First-principles data

We ran r2SCAN+U+rVV10 on monoclinic Ni2MnBr6 (C2/m) and found that its computed layer band gap is 2.18 eV and its computed layer least direct gap within one spin is 2.19 eV.